Computed values

When Y3ZnN (space group Pnma) is calculated with r2SCAN, the total magnetic moment per atom is 0.00 μ_B/atom.

We ran r2SCAN+rVV10 on Y3InO6 (space group Ibca) and found that its total magnetic moment per atom is 0.00 μ_B/atom.

We ran r2SCAN on MnFe3Si4 (space group R3) and found that its total magnetic moment per atom is 0.65 μ_B/atom.

We ran HSE06 on In4GeS4 (space group Pa-3) and found that its total magnetic moment per atom is 0.00 μ_B/atom.

When PdTe4 (space group Pmna) is calculated with rev-vdW-DF2, the total magnetic moment per atom is 0.00 μ_B/atom.

When Ti2PtSi2 (space group C2/m) is calculated with r2SCAN, the total magnetic moment per atom is 0.00 μ_B/atom.

When BaHgHf7O16 (space group R3) is calculated with r2SCAN0, the total magnetic moment per atom is 0.00 μ_B/atom.

When RbNi5As3 (space group Cmcm) is calculated with r2SCAN, the total magnetic moment per atom is 0.00 μ_B/atom.

When Ni2V4O9 (space group P-1) is calculated with HSE06 (remark: the magnetic order is undecided), the total magnetic moment per atom is 0.13 μ_B/atom.

We ran r2SCAN+rVV10 on Pr4HgSe3 (space group I4/mmm) (remark: 4f moments left out) and found that its total magnetic moment per atom is 0.00 μ_B/atom.

We ran r2SCAN on SrSiTeO6 (space group P312) and found that its total magnetic moment per atom is 0.00 μ_B/atom.

When ScGeTe3 (space group R-3) is calculated with r2SCANh, the total magnetic moment per atom is 0.00 μ_B/atom.

When RhZr7Ge8O32 (space group P1) is calculated with r2SCAN (remark: the magnetic order is undecided), the total magnetic moment per atom is 0.02 μ_B/atom.

When Cu5S4 (space group P63/mmc) is calculated with r2SCAN, the total magnetic moment per atom is 0.00 μ_B/atom.

When RuGa31Sb8As24 (space group Cm) is calculated with r2SCAN+rVV10, the total magnetic moment per atom is 0.00 μ_B/atom.

We ran LDA on C40 chromium disilicide (space group P6222) and found that its total magnetic moment per atom is 0.00 μ_B/atom.

When orthorhombic cesium antimony chloride is calculated with r2SCAN+rVV10, the total magnetic moment per atom is 0.00 μ_B/atom.

We ran r2SCAN on La2(CN2)3 (space group C2/c) and found that its total magnetic moment per atom is 0.00 μ_B/atom.

We ran r2SCAN+rVV10 on Y4HfN5 (space group I4/m) and found that its total magnetic moment per atom is 0.00 μ_B/atom.

We ran HSE06 on SrZn2N2 (space group P-3m1) and found that its total magnetic moment per atom is 0.00 μ_B/atom.

When spinel cadmium gallate (space group Fd-3m) is calculated with r2SCAN, the total magnetic moment per atom is 0.00 μ_B/atom.

When Ge2As2Se5 (space group P-3m1) is calculated with vdW-DF-cx, the total magnetic moment per atom is 0.00 μ_B/atom.

We ran r2SCAN on Ce3GeTe2 (space group C2/m) (remark: the magnetic order is undecided) and found that its total magnetic moment per atom is 0.19 μ_B/atom.

We ran r2SCAN on NaCuO2 (space group C2/m) and found that its total magnetic moment per atom is 0.00 μ_B/atom.